First-principles data

Task: estimate the PBE+SOC result for Ga2AlN3 (space group P3m1).
Answer: effective mass of electrons 0.19 m_0